DFT results

[r²SCAN+rVV10//rev-vdW-DF2] reaction Mo((CH3)3CN)2(N(CH3)2)2* → Mo((CH3)3CN)(N(CH3)2)2* + (CH3)3CN* on Mo(321) (remark: the same calculation in rev-vdW-DF2 missed its lab check; no saddle was found on the path): maximum energy along the proposed reaction path, relative to the adsorbed reactant = 0.12 eV, top of the proposed energy profile, with the gas-phase reactant as the zero of energy = -5.19 eV
[optB88-vdW//rev-vdW-DF2] reaction Ir(C2H4)2(Cp)* → Ir(cyclo[CCHCHCHCH])(C2H4)2* + H* on Ir(211) (remark: the same calculation in rev-vdW-DF2 missed its lab check; it probably has a faster way to split; no saddle was found on the path): maximum energy along the proposed reaction path, relative to the adsorbed reactant = 0.56 eV, top of the proposed energy profile, with the gas-phase reactant as the zero of energy = -2.95 eV
[RPBE//rev-vdW-DF2] surface reaction O₃_ads → O₂_ads + O_ads on Ru(0001) with 9.8 × 10¹⁴ cm⁻² of preadsorbed O, 1.02 nm² cell (remark: an adsorbed state may be short-lived; it may split as it lands; no saddle was found on the path): maximum energy along the proposed reaction path, relative to the adsorbed reactant = 0.00 eV